Calculated properties

Compound; Space group; System; Theory; Mean density of states in a window of roughly ±0.2 eV centred on EF [states/eV per atom]
Pd2InAl; -; (110)-oriented film, around 9 angstroms thick, outermost aluminum swapped out for hafnium; DFT-LDA; 0.605
Ni5GeS2; I4/mmm; -; HSE06 hybrid DFT; 0.448
Mg2Au3Ag4; C2/m; -; r2SCAN meta-GGA; 0.231
Sc4GaAlN2; P-6m2; -; DFT-LDA; 0.562